Simulation summary

Q: What does GGA-PBE give for a sheet of Ga2SeTe2?
A: The lowest optical phonon at the zone centre (negative if imaginary) is -43.21 cm⁻¹.

Task: estimate the PW91 result for zinc-blende GaP (F-43m) (+2% biaxial strain in the (110) plane, other dimensions held).
Answer: lowest optical phonon at the zone centre (negative if imaginary) 330.9 cm⁻¹

Task: estimate the GGA-PBEsol result for Na2NiF6 (Fm-3m).
Answer: lowest optical phonon at the zone centre (negative if imaginary) -97.30 cm⁻¹

Task: estimate the MACE-MPA-0 (machine-learned potential) result for Zr6NbN7 (R-3m).
Answer: lowest optical phonon at the zone centre (negative if imaginary) 65.19 cm⁻¹